First-principles data

According to r2SCAN meta-GGA, AlHfC (P3) has a formation energy from the elements of -0.70 eV per atom.